Computed values

PBEsol run on Ta2O3 [C2/c] finished: bulk modulus K = 247 GPa
HLE17 run on Ba5V4O15 [P-3m1] (remark: doubtful) finished: directionally averaged hole effective mass (harmonic mean) = 1.769 m_0
HSE06 run on Cd2HgSe3 [P-4m2] finished: theoretical Eg^dir = 0.891 eV
HISS run on TaW3Nb2 [Cmm2] finished: average volume per atom = 16.7 Å3/atom
Stillinger-Weber (force field) run on CdZn7S4Se4 [P3m1] finished: lowest q = 0 optical phonon frequency ν_opt (minus sign if imaginary) = 31.10 1/cm
PBEsol run on Li3ClIBr [Cc] finished: vt (polycrystal) = 1.479 km/s, Debye temperature (elastic) = 169.2 K
MACE-MPA-0 (machine-learned potential) run on MgIn3O [Pm-3m] finished: ΔHf = -0.35 eV per atom
r2SCAN run on BaSrAsBr [R3m] finished: mean electronic dielectric constant ε∞ = 5.220, orientationally averaged refractive index in the long-wavelength limit = 2.285
r2SCAN run on LiVTe2 [P63/mmc] finished: lowest q = 0 optical phonon frequency ν_opt (minus sign if imaginary) = 36.07 1/cm
MN12-SX run on C2HgN2S2 [P21/c] finished: theoretical Eg^dir = 3.829 eV
PBEsol run on V6Sn2O [P-3m1], on the lattice of Ti6Sn2O (remark: doubtful) finished: ab-plane electron-phonon resistivity at 300 K = 170.5 uOhm cm, c-axis electron-phonon resistivity at 300 K = 109.1 uOhm cm, electron-phonon mass enhancement parameter λ = 0.565, electronic mean free path at T = 300 K = 1.761 nm
r²SCAN+rVV10 run on NaRbS [P42/mmc] finished: directionally averaged hole effective mass (harmonic mean) = 2.435 m_0
WC run on Cu3Ge [P63/mmc] finished: average volume per atom = 12.4 Å3/atom
HSE06 run on SrAuIn2Ge [I4mm], uniaxially strained by +1% along [110], zero transverse strain (remark: without LO-TO splitting) finished: highest-frequency Γ mode without LO–TO splitting = 206 1/cm
vdW-DF2 run on VZn2Ga [P4/mmm] finished: ΔHf = 0.02 eV per atom
MACE-MPA-0 (machine-learned potential) run on SiGe2P4 [Fd-3m] finished: average volume per atom = 19.0 Å3/atom
PET-OMAD-S (machine-learned potential) run on In4Te3N [Pm-3m] (remark: doubtful: the cell and its end members may not have kept one structure) finished: E_mix (ref. InTe and InN, both Fm-3m) = 468.4 meV/atom
MVS run on AlB2N3 [P63mc], -1% equibiaxial strain in (0001) finished: theoretical Eg^dir = 5.754 eV
HSE06+D3 run on LiO2Cl [Cmcm], at a pressure of 2 GPa finished: lowest q = 0 optical phonon frequency ν_opt (minus sign if imaginary) = 47.66 1/cm
HSE06 run on CaGa2Se2Te2 [Cccm] finished: lowest q = 0 optical phonon frequency ν_opt (minus sign if imaginary) = 35.89 1/cm
r2SCAN run on Ta2NbSb [P42/mmc] finished: ab-plane electron-phonon resistivity at 300 K = 61.74 uOhm cm, c-axis electron-phonon resistivity at 300 K = 55.99 uOhm cm, electron-phonon mass enhancement parameter λ = 0.329, electronic mean free path at T = 300 K = 5.745 nm
r²SCAN+D3(BJ)-ATM run on BeCdZn2Te4 [R3m] (remark: doubtful: it includes the strain energy of another functional's geometry) finished: ΔHf = -0.47 eV per atom
MACE-MPA-0 (machine-learned potential) run on Ca6Se3Te2S [C2/m] finished: average volume per atom = 28.1 Å3/atom
r2SCAN run on BaIr2BAs [I4mm] finished: bulk resistivity × MFP, c direction = 29.76 10⁻¹⁶ Ω m²
PBEsol run on SrCu2GeSi [I4mm] finished: basal-plane ρλ = 14.04 10⁻¹⁶ Ω m², bulk resistivity × MFP, c direction = 9.965 10⁻¹⁶ Ω m², ν_VRH = 0.252, vL (polycrystal) = 5.140 km/s, vt (polycrystal) = 2.961 km/s, Debye temperature (elastic) = 378.0 K
r2SCAN run on CaLa2AlO [P4/mmm] finished: electronic DOS in a window of about ±0.2 eV centered on the Fermi energy = 0.486 states/eV per atom, intraband plasma frequency ωp (isotropic average) = 3.072 eV, basal-plane Drude plasma energy ħω_p = 3.260 eV, c-axis unscreened plasma energy = 2.657 eV, orientation-averaged ρλ product = 23.20 10⁻¹⁶ Ω m², basal-plane ρλ = 20.62 10⁻¹⁶ Ω m²
r2SCAN run on Pb3GeSn2 [P3m1] finished: ρ = 7.074 g cm⁻³, average distance from each atom to its closest neighbor = 2.806 angstrom, lattice constant a = 4.677 angstrom, unit cell dimension c = 11.55 angstrom, average distance from the Pb site to its 4 nearest neighbors = 2.903 angstrom
HSE06 run on In3Ga3N5As [P3m1] finished: electronic DOS in a window of about ±0.4 eV centered on the Fermi energy = 0.101 states/eV per atom
Hartree-Fock run on chalcopyrite MgGeAs2, at a pressure of 4.5 GPa (remark: without LO-TO splitting) finished: highest-frequency Γ mode without LO–TO splitting = 331 1/cm
HSE06 run on Ca4Ga6O13 [I-43m] (remark: without LO-TO splitting) finished: highest-frequency Γ mode without LO–TO splitting = 758 1/cm
vdW-DF3-opt1 run on CaIrRuSn2 [I-4m2] (remark: without LO-TO splitting) finished: highest-frequency Γ mode without LO–TO splitting = 241 1/cm
PBEsol run on OsInO4 [P21/c] finished: ν_VRH = 0.325, vL (polycrystal) = 5.869 km/s, vt (polycrystal) = 2.990 km/s, Debye temperature (elastic) = 439.1 K